r2SCAN+rVV10//rev-vdW-DF2 run on the reaction Ru(EtCp)(dmpd)* → Ru(EtCp)* + dmpd* on Ru(10-15) precovered with 5.9 O per nm², 1.69 nm² cell, dmpd: 2,4-dimethylpentadienyl (remark: the same calculation in rev-vdW-DF2 missed its lab check on clean surfaces' barriers; the layer rearranges into a higher form than its reference, and a lower one may exist; the barrier may be far too high, as the path may not begin at the reactant's lowest pose; the search may have missed a lower arrangement of the layer) finished: barrier height from the adsorbed reactant to the transition state = 0.89 eV
r2SCAN+rVV10//rev-vdW-DF2 run on the reaction Al(iPr-amd)* → Al* + iPr-amd* on Al/Cu-terminated η2-CuAl(001) (axes b < c < a), iPr-amd: N,N'-diisopropylacetamidinate (remark: the same calculation in rev-vdW-DF2 missed its lab check) finished: barrier height from the adsorbed reactant to the transition state = 0.80 eV
rev-vdW-DF2 run on decomposition step of surface-bound cyclic C(CH2CH2)CHCHCHCH to cyclic C(CHCH2)CHCHCHCH plus adsorbed H on Al/Ru-terminated RuAl(110) (remark: this method missed its lab check) finished: barrier height from the adsorbed reactant to the transition state = 0.23 eV
r2SCAN+rVV10//rev-vdW-DF2 run on Zn(C2H5)2* dissociation into Zn(C2H5)* and C2H5* on Br-precovered Mo(110) (5.3 Br/nm²), slab area 1.12 × 10⁻¹⁴ cm² per cell (remark: the same calculation in rev-vdW-DF2 missed its lab check on clean surfaces' barriers; the layer rearranges into a higher form than its reference, and a lower one may exist) finished: barrier height from the adsorbed reactant to the transition state = 0.15 eV, saddle-point energy with respect to the gaseous reactant = -1.32 eV, transition-state energy relative to that on the clean surface, both referenced to the gas phase = 0.60 eV
r2SCAN+rVV10//rev-vdW-DF2 run on reaction Ni(CH2CHCH2)(Cp)* → Ni(cyclo[CCHCHCHCH])(CH2CHCH2)* + H* on Al/Ni-terminated NiAl(110) precovered with 4.3 C2H5 per nm², slab area 0.94 × 10⁻¹⁴ cm² per cell (remark: the same calculation in rev-vdW-DF2 missed its lab check on clean surfaces' barriers; the layer rearranges into a higher form than its reference, and a lower one may exist) finished: barrier height from the adsorbed reactant to the transition state = 0.89 eV, saddle-point energy with respect to the gaseous reactant = 0.23 eV, transition-state energy relative to that on the clean surface, both referenced to the gas phase = 0.21 eV
RPBE//rev-vdW-DF2 run on elementary step CHCHCCH* + * → CHCCHC* + H* on Rh(100) finished: barrier height from the adsorbed reactant to the transition state = 0.74 eV
rev-vdW-DF2 run on splitting of chemisorbed CH3NCH2 into adsorbed CH3NCH and a hydrogen adatom on Al-terminated Ni2Al3(10-11) (remark: this method missed its lab check) finished: barrier height from the adsorbed reactant to the transition state = 0.68 eV, saddle-point energy with respect to the gaseous reactant = -1.84 eV
optB88-vdW//rev-vdW-DF2 run on reaction HfH(NH2)CpCl2* → HfH(NH2)CpCl* + Cl* on Hf/N-terminated HfN(100) (remark: the same calculation in rev-vdW-DF2 missed its lab check) finished: barrier height from the adsorbed reactant to the transition state = 0.27 eV
RPBE//rev-vdW-DF2 run on CH4* → CH3* + H* on Ni/Si-terminated NiSi(111) with 5.2 CH3 per nm² already adsorbed, slab area 1.16 × 10⁻¹⁴ cm² per cell finished: barrier height from the adsorbed reactant to the transition state = 2.10 eV, E_a of the reverse step, with the products adsorbed apart as the reference = 0.70 eV, saddle-point energy with respect to the gaseous reactant = 2.18 eV, transition-state energy relative to that on the clean surface, both referenced to the gas phase = 0.69 eV
optB88-vdW//rev-vdW-DF2 run on SiH3CH3(ads) → SiH2CH3(ads) + H(ads) on Si-terminated tetragonal MoSi2(112), PF3-precovered at 4.0 nm⁻², slab area 1.24 × 10⁻¹⁴ cm² per cell (remark: the same calculation in rev-vdW-DF2 missed its lab check on clean surfaces' barriers; the surface itself rearranges; the layer rearranges into a lower form than its reference; the layer has a lower arrangement that the search missed; counts from the reactant's rearranged layer; the top may be too high, as its layer is in a higher form than the reactant's; the search may have missed a lower arrangement of the layer; only an estimate, as no saddle converged) finished: barrier height from the adsorbed reactant to the transition state = 1.08 eV
r2SCAN+rVV10//rev-vdW-DF2 run on CH3NH* → CH2NH* + H* on the Al-terminated D0₂₃ ZrAl3(110) surface (remark: the same calculation in rev-vdW-DF2 missed its lab check) finished: barrier height from the adsorbed reactant to the transition state = 2.24 eV
rev-vdW-DF2 run on dissociation step acacH(ad) → acac(ad) + H(ad) on the Ir(100) facet, Hacac: acetylacetone (enol), acac: acetylacetonate (remark: this method missed its lab check) finished: barrier height from the adsorbed reactant to the transition state = 0.86 eV, saddle-point energy with respect to the gaseous reactant = -1.39 eV